r2SCAN+rVV10 gives MgPdIn3 (space group C2/m) a magnetic moment of 0.00 μB/atom.